| crystal | symmetry | method | remark | E_mix (ref. Al₂AsSb and Al₂PSb, both P-4m2) [meV per atom] |
|---|---|---|---|---|
| ordered AlAs₀.₂₅P₀.₂₅Sb₀.₅ | P-42m | DFT-HSE06 | doubtful: it includes the strain energy of another functional's geometry | 1.122 |